{"compound": "m-HfO2", "system": "Hf-site Ca paired with interstitial H, C1-symmetric defect with net charge -1", "method": "HSE06 at r2SCAN's lattice", "H-O bond distance at the defect site [Å]": 0.986, "H···O distance from the defect H atom to the nearest acceptor it points toward [Å]": 1.758}
{"compound": "α-quartz SiO2", "space_group": "P3_221", "system": "Si vacancy paired with interstitial H, C1-symmetric defect with net charge -1", "method": "r²SCAN", "remark": "may depend on the cell's size and k-points", "H-O bond distance at the defect site [Å]": 1.058, "H···O distance from the defect H atom to the nearest acceptor it points toward [Å]": 1.44, "O-O bond distance at the defect site [Å]": 1.486, "total magnetic moment (spin contribution) [Bohr magnetons]": 0}